First-principles data

Formula; Symmetry; System; Functional; Remark; Result
non-crystalline InGaZnO4; -; "In atom (neighbours O at 2.09, 2.11, 2.11, 2.20 and 2.39 Å; nearest metal Zn at 3.28 Å; 2.47 Å from the defect) at an O vacancy holding one H (charge 0; as H on metal; the missing O was bonded to 3 In and 1 Ga; nearest metals Ga at 1.7 Å, In at 2.0 Å, In at 2.3 Å, In at 2.5 Å and Ga at 3.4 Å)"; LAK on r2SCAN geometries; "not checked against measurements; a learned potential made the glass; the isotropic part lacks core polarization; this form is never the stable one in HSE06"; "¹¹⁵In Fermi contact hyperfine coupling 164 MHz; ¹¹⁵In A-tensor principal value (smallest by absolute value) 162 MHz; principal ¹¹⁵In hyperfine coupling constant of intermediate magnitude 162 MHz; principal value of A(¹¹⁵In) with the largest magnitude 170 MHz"
gaseous AsCl2(NHMe)⁻; -; doublet, anion of: dichloro(methylamino)arsine; ωB97X-D3(BJ); -; zero-point vibrational energy 1.533 eV
alpha-aluminium oxide; -; Zn atom occupying an Al lattice site, charge +1, spin 1, about C3 symmetry, nucleus: Zn with 6 O at 1.93 to 2.08 Å, part of the defect, 2.08 Å from the atom with the most spin; PBEsol on HSE06 geometries; the isotropic part lacks core polarization; "isotropic hyperfine coupling constant of ⁶⁷Zn -27.6 MHz; ⁶⁷Zn anisotropic hyperfine constant b (A∥ = a + 2b) -0.41 MHz"
wurtzite-structure ZnO alloyed with Mg at 50% cation-site occupancy, Mg atoms filling entire columns along c; -; zero stress, Zn24Mg24O48 supercell, homogeneous polarization switching via the layered hexagonal phase; DFT-LDA; -; ½ΔP on switching, c-axis component 82.8 μC cm⁻²
a free-standing (111) film of 8 cation layers cut from polar orthorhombic (Pca21) HfO2; -; polar axis c, with 4 × (O replaced by 2 F) on each face per 45 Å² cell; r2SCAN+rVV10; not checked against measurements; "effective coordination number CN_eff for cation plane 7, starting from the surface with positive polarization charge 6.8; effective coordination number CN_eff for cation plane 8, starting from the surface with positive polarization charge 6.3"
SiF3(ads) → SiF2(ads) + F(ads) on the Rh(211) surface; -; -; rev-vdW-DF2; this method missed its lab check; activation energy (E_a) relative to the adsorbed reactant state 0.76 eV
Mo(110) with 0.9 F per nm² on its terrace; -; etch step *Mo + *F → MoF(g) (the Mo is an adatom, and takes F from the terrace), 1.12 nm² cell; rev-vdW-DF2//r2SCAN+rVV10; "not checked against measurements; the open-shell product is less sure"; "ΔE_rxn (to separated products) 5.55 eV; product desorption energy 5.42 eV; desorption energy of the gaseous product from its lowest adsorbed form found 5.72 eV"
methylated a-SiO2 slab modeling SiOCH, bearing 2.8 Si-CH3 groups and 1.4 OH groups per nm²; -; reaction PH3 → PH2* + H* (with the H going to the surface's O, opening one of the surface's Si-O bonds), 1.45 nm² supercell; r2SCAN+rVV10; "this method missed its lab check on barriers; a lower path may exist; one patch of a glass that a learned potential made; the slab may have a lower form"; "activation barrier from the adsorbed state 2.84 eV; transition-state energy relative to the separated reactants 2.43 eV"
the reaction TiBr4* + H* → TiBr3* + HBr* on Si-terminated C54-TiSi2(111); -; -; RPBE//rev-vdW-DF2; -; activation barrier from reactants adsorbed at infinite separation 1.03 eV
gaseous Ta(SH)2; -; name: bis(sulfanyl)tantalum; ωB97X-D3(BJ); a ground state's spin is unsure; "centre-to-ligand Ta–S distance 2.303 Å; angle S-Ta-S 145 degrees"
gas-phase reaction SiCl(OMe)3 → SiCl(OMe)2 + OMe; -; -; ωB97M-V//PBE0-D3(BJ); not checked against measurements; "bond strength as the dissociation enthalpy at T = 298 K 511.7 kJ mol⁻¹; Gibbs free energy change of the reaction at 298 K and 1 bar 456 kJ mol⁻¹; Gibbs free energy change of the reaction at 500 K and 1 bar 418 kJ mol⁻¹; Gibbs free energy change of the reaction at 700 K and 1 bar 379 kJ mol⁻¹"
O2_Se in free-standing monolayer 1T-SnSe2; -; -; hybrid DFT (HSE06); -; "favored charge state with the Fermi energy at the gap centre 0.00 e; upper limit of the stable charge-state range 2 e; lowest stable charge state 0.00 e"
amorphous InGaZnO_x (In/Ga/Zn molar ratio 1/3/6); -; "O atom (bonded to 2 In, 1 Ga and 1 Zn; 3.16 Å from the defect) at an O vacancy holding one H (charge -1; as H on metal; the missing O was bonded to 1 In, 2 Ga and 1 Zn; nearest metals Ga at 1.7 Å, Ga at 1.7 Å, Zn at 1.9 Å, In at 2.6 Å and Ga at 3.2 Å)"; HSE06 on r2SCAN geometries; "such values missed their lab check; a learned potential made the glass; metals trap two of the electrons, and in HSE06 such forms are almost never as stable as charge +1"; C_Q(¹⁷O) 1.95 MHz
AlN; P63mc; Ti on Al's site at the I2 stacking fault on (0001), charge +1; PBEsol on r2SCAN geometries; not checked against measurements; "dopant segregation energy at the site closest to the fault plane, taken from the side of the polar fault with the lower dopant energy, negative values meaning segregation is favored 0.327 eV; minimum segregation energy over sites near the planar fault, for the side of the polar fault on which the defect has the lower energy, negative if bound to the fault 0.020 eV"
amorphous In-Ga-Zn oxide (In:Ga:Zn = 1:3:2); -; O atom (bonded to 2 Ga and 1 Zn at 1.83 to 1.93 Å), defect-free, quenched sample 2; DFT (r2SCAN); "such values missed their lab check; a learned potential made the glass"; "C_Q(¹⁷O) 5.12 MHz; electric field gradient asymmetry parameter 0.42"
HCO(ads) → CO(ads) + H(ads) on NiSi(010) (Ni/Si termination, b < a < c); -; -; rev-vdW-DF2; this method missed its lab check; activation energy (E_a) relative to the adsorbed reactant state 1.17 eV
tungsten semicarbide; P-31m, #162; Mo dissolved, chemical potentials bounded by the elemental phases or spontaneous vacancy formation, competing compounds not considered; PBEsol on r2SCAN geometries; not checked against measurements; "equilibrium E_a for interstitial diffusion from the ground-state site, W-rich 7.00 eV; equilibrium E_a for interstitial diffusion from the ground-state site, C-rich 7.11 eV"
bixbyite indium sesquioxide; -; Mg atom occupying an In lattice site, charge +1, spin 1, on the In site with 6 O at a mean 2.19 Å, about C1 symmetry, nucleus: In with 6 O at 2.13 to 2.20 Å, 2.2 Å from the atom with the most spin; DD-PBE0 on HSE06 geometries; "a lower, rearranged state exists; the isotropic part lacks core polarization"; "isotropic hyperfine coupling constant a_iso for ¹¹⁵In -59.2 MHz; anisotropic ¹¹⁵In hyperfine interaction constant b (A∥ = a + 2b) -1.48 MHz"
adsorbate-free W (110) facet; -; "Cl atom (in ClSi; bonded to Si) of reacted SiCl4 (split into ClSi (on W) and 3 × Cl (on W)), coverage 0.88 × 10¹⁴ cm⁻²"; r2SCAN ΔSCF on r2SCAN+rVV10 geometries; "its lab check passed, but had no case like this; other products may be lower"; Cl 2p3/2 core-level binding energy relative to E_F (calibrated against one experimental peak) 199.16 eV
O diffusion in tetragonal WSi2 from the subsurface toward the Si-terminated (112) facet; -; 8 O adatoms per cell (9.7 nm⁻²), the most weakly bound one resurfacing from its preferred site at most 2.15 Å deep to its preferred surface site while the rest remain adsorbed; BEEF-vdW on rescaled rev-vdW-DF2 geometries; "not checked against measurements; the layer reconstructs the surface, and other reconstructions may be lower; metastable, as a structure with another adatom moved lies lower"; overall classical barrier height (ZPE excluded) 0.17 eV
amorphous InGaZnO_x (In/Ga/Zn molar ratio 1/1/4); -; "O atom (bonded to 1 Ga and 3 Zn; 3.57 Å from the defect) at an O vacancy (charge +2; the missing O was bonded to 1 Ga and 3 Zn; nearest metals Zn at 1.8 Å, Zn at 2.3 Å, Zn at 2.3 Å, Ga at 2.3 Å and Ga at 3.2 Å)"; DFT (r2SCAN); "such values missed their lab check; a learned potential made the glass; includes a lasting rearrangement of the glass"; "C_Q(¹⁷O) 1.12 MHz; electric field gradient asymmetry parameter 0.83"
amorphous In-Ga oxide (In:Ga = 1:2); -; hydroxyl's O at interstitial H (charge +1); HSE06 on r2SCAN geometries; "such values missed their lab check; a learned potential made the glass; some sites include a lasting rearrangement of the glass"; "mean abs(C_Q) of ¹⁷O over 8 sites 5.54 MHz; ¹⁷O C_Q magnitude (min of 8 sites) 4.26 MHz; unsigned ¹⁷O QCC (C_Q), max. over 8 sites 6.81 MHz; ¹⁷O C_Q magnitude std. dev. (1σ, 8 sites) 0.94 MHz"
a-InGaO (In:Ga = 3:1); -; "O atom (bonded to 1 In and 2 Ga; 2.50 Å from the defect) at interstitial H (charge +1; as a hydroxyl; nearest metals Ga at 2.4 Å, In at 2.5 Å, Ga at 2.5 Å, In at 2.5 Å and In at 2.6 Å)"; HSE06 on r2SCAN geometries; "such values missed their lab check; a learned potential made the glass; the structure isn't a minimum in HSE06"; C_Q(¹⁷O) 5.36 MHz
polar orthorhombic ZrO2 whose cation sites are 6.25% Y and 3.12% Si, with 1.56% of the O sites vacant to compensate; -; fully relaxed, one Zr29Y2SiO63 SQS, uniform switching through the tetragonal P4_2/nmc structure; DFT-LDA; "the same calculation in r2SCAN+rVV10 missed its lab check; real films switch at far lower fields"; "intrinsic coercive field from the maximum slope of the switching path, forward 15.3 MV/cm; E_c (intrinsic, max. path slope, backward) 12.5 MV/cm"